{"formula": "TbHoO2CN2", "sg": "P3m1", "xc": "HSE06", "remark": "4f levels left out", "theoretical band gap [eV]": 5.18}
{"formula": "VBeKTe3", "sg": "P21/m", "xc": "r²SCAN+rVV10", "CBM effective mass [m_0]": 2.80}
{"formula": "AuCoTe4", "sg": "P2/m", "xc": "r²SCAN+rVV10", "Co 3d contribution to N(EF) in states per eV per Co atom": 0.38, "Au 5d contribution to N(EF) in states per eV per Au atom": 0.089, "Te 5s contribution to N(EF) in states per eV per Te atom": 0.013, "Te 5p contribution to N(EF) in states per eV per Te atom": 0.23}
{"formula": "C6H20N2S6", "sg": "P2/c", "xc": "r²SCAN+rVV10", "S 3p orbital occupancy per atom": 4.1, "normalized first moment of the occupied S 3p projected density of states about the VBM [eV]": -3.06}
{"formula": "Hf5Ru4Al", "sg": "P4/mmm", "xc": "r2SCAN", "Hf 5d orbital occupancy per atom": 2.9, "centre of gravity of the occupied Hf 5d states with respect to the Fermi energy [eV]": -3.20, "Ru 4d orbital occupancy per atom": 7.4, "centre of gravity of the occupied Ru 4d states with respect to the Fermi energy [eV]": -3.16, "Al 3p orbital occupancy per atom": 2.3, "centre of gravity of the occupied Al 3p states with respect to the Fermi energy [eV]": -3.54}
{"formula": "Ce5Ru19P12", "sg": "P-62m", "xc": "r2SCAN", "Ce 5d contribution to N(EF) in states per eV per Ce atom": 0.42, "Ce 4f contribution to N(EF) in states per eV per Ce atom": 1.25, "Ru 4d contribution to N(EF) in states per eV per Ru atom": 0.44, "P 3p contribution to N(EF) in states per eV per P atom": 0.15}
{"formula": "BeHg3S4", "sg": "I-42m", "xc": "r2SCAN", "energy spacing of the two uppermost valence bands [eV]": 0.00}
{"formula": "Rb2Sr2NpO6", "sg": "C2/m", "xc": "r2SCAN", "total magnetic moment per atom [Bohr magnetons per atom]": 0.09}